DFT results

fluorinated monoclinic HfO2(-111), with 18.3 F per nm², ligand transfer F* + BCl3 → Cl* + BFCl2, which hands Cl to a top Hf atom (originally bonded to 5 F and 3 O; already with 2 Cl in place of as many F; already 2.8 Å from its original site), 1.31 nm² cell by r2SCAN+rVV10 (remark: not checked against measurements; other bonds change too; the starting surface has a lower form; the surface is metastable, as it has a lower form) -> reaction energy from the separated reactants to the separated products -0.30 eV, energy change from the separated reactants to the products as adsorbed, desorption not included -1.41 eV, desorption energy (E_des) of the gas-phase product 1.11 eV
an adlayer of acac on Ru(10-15), 1.35 nm² cell, acac: acetylacetonate by RPBE//rev-vdW-DF2 (remark: not checked against measurements; lies above a mixture of thinner and denser layers in rev-vdW-DF2) -> coverage-dependent average formation energy per adsorbate, θ = 3.7 nm⁻², relative to CH4, H2O and H2 in the gas phase 6.54 eV
amorphous InGaZnO4, O atom (of those within 4 Å) whose 1s level changes most at an O vacancy (charge 0) by r2SCAN with half a core hole (remark: such values missed their lab check; a learned potential made the glass; some sites may ionize in a larger cell; some sites include a lasting rearrangement of the glass) -> 5-site average of the K-shell photoabsorption threshold Eth of O in a coordination environment of 1 In, 1 Ga and 2 Zn (0.25 Mb crossing, 1 eV smearing, calibrated to the experimental ZnO peak position) 531.90 eV, onset energy of oxygen K-shell absorption (0.25 Mb crossing, 1 eV spectral broadening, calibrated with the measured ZnO peak, average of the 4 atoms with bonds to 1 In and 3 Zn) 531.44 eV, O K-edge NEXAFS centroid position (528 to 548 eV, broadened by 1 eV, energy axis calibrated on the experimental ZnO peak, mean of 64 absorbing sites) 538.69 eV, center of gravity of the O K-edge absorption spectrum between 528 and 548 eV (broadened by 1 eV, calibrated against the measured peak of ZnO, lowest of 64 sites) 537.85 eV, O K-edge XANES centroid energy (max. of 64 sites, range 528–548 eV, broadening 1 eV, calibrated to the expt. ZnO peak) 539.20 eV, site-to-site scatter of the normalized first moment of the O K-edge absorption spectrum (1σ, 64 sites) 0.28 eV
α-Al2O3 (R-3c), C on Al's site next to Cl on O's site, charge +2, C1 symmetry, local vibrational mode: the highest of 3, mainly a stretch of O-C by DFT (r2SCAN) (remark: its lab check passed, but had no case like this) -> Δω_harm (¹²C→¹³C at defect C) -42.4 cm⁻¹, change in harmonic vibrational frequency on ¹⁸O labelling of one ¹⁶O lying 1.29 Å from the C of the defect -13.3 cm⁻¹
Al(NMe2)3 adsorbed on amorphous SiO2 with 4.1 OH per nm², coverage 0.69 per nm², reacted: AlC6H20N3 (with H2 from the surface, on O) by rev-vdW-DF2//r2SCAN+rVV10 (remark: the same calculation in r2SCAN+rVV10 missed its lab check; one small patch, and a learned potential made the glass; counts from the monomer, though the vapour can be largely dimers; the surface is metastable, as it has a lower form; other products may be lower) -> reactive chemisorption energy, gas-phase reference (negative = exothermic) -3.47 eV
N_Al defect 2.4 Å below the Al(111) surface, off-site relaxation of N by rev-vdW-DF2 (remark: this method missed its lab check on pure metals; metastable, as a structure with a displaced host atom lies lower) -> E_form(N_Al) with respect to NH3(g) − 3/2 H2(g) and solid Al 0.80 eV, ΔE_seg (this site minus the equivalent site at 4.7 Å depth) -0.01 eV
ethylbenzene adlayer on Mo(321), 1.67 nm² cell, PhEt: ethylbenzene by rev-vdW-DF2 (remark: not checked against measurements) -> integral adsorption energy per adsorbate at 0.6 nm⁻² (negative if bound) -2.61 eV, integral adsorption energy per adsorbate at 1.2 nm⁻² (negative if bound) -2.61 eV, integral adsorption energy per adsorbate at 1.8 nm⁻² (negative if bound) -2.60 eV, integral adsorption energy per adsorbate at 2.4 nm⁻² (negative if bound) -2.24 eV
hydroxylated wurtzite ZnO(0001), with 5.6 bridging OH per nm², reaction aniline → NHPh* + H* (by N-H scission), 1.08 nm² cell by r2SCAN+rVV10 (remark: the polar slab has an unscreened field) -> net Bader charge of the reacting Zn atom at the TS 1.27 e, net Bader charge of the reacting O atom at the TS -1.23 e, net Bader charge of the reacting N atom at the TS -1.22 e, net Bader charge of the reacting H atom at the TS 0.58 e
dicobalt hexacarbonyl tert-butylacetylene adsorbed on hydroxylated bixbyite Y2O3(111), with 3.1 bridging OH per nm², 0.52 intact molecules per nm² by r2SCAN+rVV10 -> deformation energy of the surface 1.73 eV, E(adsorbate in adsorbed geometry) − E(relaxed free adsorbate) 2.00 eV, ΔE_int of the deformed adsorbate and slab -5.70 eV, dispersion component of the adsorption energy from the nonlocal correlation functional -0.68 eV
threefold-coordinated Si atom with three O neighbors and a dangling bond in the vicinity of the nitrided-SiO2/Si(110) interface, 6.1 Å into the amorphous SiO2 from interface 1, total charge 0, reaction: Si• + H2 → Si-H + H by RPBE (remark: one path at one site in one model; the same calculation in HSE06 missed its lab check) -> forward energy barrier 0.55 eV, ETS − EFS 0.02 eV, reaction energy 0.53 eV
gaseous butanal, C atom (bonded to H, O and C), free molecule by HSE06 ΔSCF on r2SCAN+rVV10 geometries -> C 1s ionization potential (IP, relative to vacuum, aligned to one experimental line) 293.78 eV, ΔEB(C 1s) relative to C bound to 4 H in CH4(g) 2.94 eV
surface reaction CHCCH_ads → CHC_ads + CH_ads over Ir(111) by rev-vdW-DF2 (remark: this method missed its lab check) -> reaction barrier measured from the adsorbed reactant 1.25 eV
single Sr adatom on a free-standing pristine 1H-MoTe2 monolayer by r2SCAN+rVV10 (remark: not checked against measurements; assumes that the spin changes freely) -> activation energy for penetration of the sheet from the site where it lands 2.94 eV
the gas-phase reaction SiMe(NMe2)3 + HF → SiMeF(NMe2)2 + HNMe2 by PBE0-D3(BJ) (remark: not checked against measurements; the barrier from the reactants' complex may be much higher) -> ΔH‡ (298 K), one step, relative to separated reactants 19.0 kJ/mol, activation entropy at 298 K and 1 bar for a single step, relative to separated reactants -163 J/(mol K)
amorphous In-Ga-Zn-O (In:Ga:Zn = 1:1:2), O atom (bonded to 2 Ga and 1 Zn; 3.73 Å from the defect) at interstitial H (charge -1; as H on metal; nearest metals Ga at 1.6 Å, Zn at 2.1 Å, Ga at 2.6 Å, Zn at 2.7 Å and Ga at 3.1 Å) by DFT (r2SCAN) (remark: not checked against measurements; a learned potential made the glass; usually not the lowest form at this charge; without the cell's charged background, about 0.2 eV higher per unit of positive charge; with the core hole its sign may differ) -> initial-state O 1s core-level binding energy shift relative to the O average in the defect-free film -0.07 eV, initial-state chemical shift of the O 1s XPS binding energy from the same atom's defect-free value -0.01 eV
CH3 adsorbed on hydroxylated monoclinic ZrO2(-111), with 4.5 bridging OH per nm², coverage 0.75 per nm², intact by r2SCAN+rVV10 (remark: not checked against measurements) -> adsorption energy, defined as E(adsorbate/surface) − E(surface) − E(free adsorbate) -0.42 eV
BSG (Si30B8O72, B:Si = 4:15), reaction B-O + H2O → B-OH + H-O of one molecule with one B-O bond, in the product formed at one bond taken as typical, 1.36 Å long, attacked B 3-fold coordinated by O, leaving O attached to 1 B and 1 Si at 125° from the bond by r2SCAN+rVV10 (remark: the glass is a bond-switching model) -> atoms-in-molecules (AIM) charge on the B undergoing attack 2.42 e, Bader charge on the leaving O atom -1.45 e, AIM charge on the oxygen atom from the reactant molecule -1.42 e, Bader charge on the transferred H atom 0.65 e
free-standing wz-AlN(0001) (bulk space group P6_3mc, thickness of 2 cation layers), 2×2 cell, with 1 × (N³⁻ added on the positive face and N³⁻ taken off on the negative face) per 33 Å² cell, faces named by its polarization as cut by r2SCAN+rVV10 (remark: not checked against measurements; the film left that phase as it relaxed, and what it became depends on the search; the phase may yet survive in DFT) -> mean cation q_Bader (cation layer 1 from the +P face) 2.38 e, mean cation q_Bader (cation layer 2 from the +P face) 2.28 e
pseudomorphic Ir on Ag(111), 3 monolayers by r2SCAN+rVV10 -> work function 5.33 eV, minimum first-layer–substrate Ag distance 2.85 angstrom, mean Bader charge per first-layer atom -0.11 e, magnitude of the Hirshfeld spin moment per top-layer atom 0.00 μ_B, d-band center of the top layer relative to the Fermi level -1.99 eV
Ge(100)-(2×1) with coadsorbed OH and H (one pair per dimer, all OH along one edge of the dimer row), band of the bend of OH bonded to Ge (the higher in wavenumber of 2 such; one mode per cell) at the reacting site after the step O-H* + HfCl4 → O-HfCl3* + HCl, 1.3 nm² surface cell by DFT-PBEsol (remark: not checked against measurements; the product may have lower forms; rough, from few k-points) -> per-cell infrared absorption intensity summed over x and y in the surface plane 310 km/mol
adsorbate-free Si(100) with buckled Si-Si dimers in a p(2×2) arrangement, C atom (bonded to 2 H, O and C) of intact adsorbed EtOH, at a coverage of 0.85/nm² by r2SCAN on r2SCAN+rVV10 geometries (remark: less sure, as electrons probably drifted into a level that the hole pulls down) -> QTAIM charge of C in the presence of the core hole, including the hole's charge -0.64 e, increase in the adsorbate's Bader electron population with the core hole (an overestimate of the charge transfer) 0.26
CH2NH* dissociation to CH2N* + H* over the Ru/Si-terminated CsCl-type RuSi(110) slab by optB88-vdW//rev-vdW-DF2 (remark: the same calculation in rev-vdW-DF2 missed its lab check) -> reaction barrier measured from the adsorbed reactant 0.89 eV, ETS relative to the gas-phase reactant -0.30 eV
amorphous In-Ga-Zn oxide (In:Ga:Zn = 4:2:3), In atom (neighbours O at 2.09, 2.12, 2.21, 2.23 and 2.26 Å; H at 2.04 Å; nearest metal Ga at 3.01 Å; 2.04 Å from the defect) at interstitial H (charge 0; as H on metal; nearest metals Zn at 1.8 Å, In at 2.0 Å, Zn at 3.1 Å, In at 3.1 Å and Zn at 3.1 Å) by LAK on r2SCAN geometries (remark: a learned potential made the glass; the structure isn't a minimum in HSE06; the isotropic part lacks core polarization; this form is never the stable one in HSE06) -> isotropic ¹¹⁵In HFCC -26.0 MHz, principal value of A(¹¹⁵In) with the smallest magnitude 26.0 MHz, A_mid(¹¹⁵In) (hyperfine principal value of intermediate magnitude) -49.0 MHz, strongest principal hyperfine coupling to the indium-115 nucleus -53.0 MHz
amorphous Ga-Zn oxide (Ga:Zn = 5:1), O vacancy (charge +1; the missing O was bonded to 3 Ga and 1 Zn; nearest metals Ga at 1.7 Å, Ga at 2.1 Å, Ga at 2.1 Å, Zn at 2.7 Å and Ga at 3.5 Å) by LAK on r2SCAN geometries (remark: not checked against measurements; a learned potential made the glass; this form is never the stable one in HSE06) -> standard deviation of the full EPR spectrum due to In, Ga and H hyperfine splittings 64.1 mT, overall ESR hyperfine broadening from In, Ga and H nuclei (standard deviation σ, single dominant nucleus excluded) 8.0 mT, PR_spin (fraction of cell, ≈170 atoms) 0.044